| Formula | Case | Functional | Remark | ¹¹⁵In NMR quadrupolar coupling parameter C_Q [MHz] |
|---|---|---|---|---|
| amorphous phase of In-Ga-Zn-O with 4:1:1 cation stoichiometry | In atom (bonded to 6 O at 2.06 to 2.33 Å) (the higher in coupling of 2 such), quenched structure 4, no defects | r2SCAN with semicore states | such values missed their lab check, which had only other elements; a learned potential made the glass | 110 |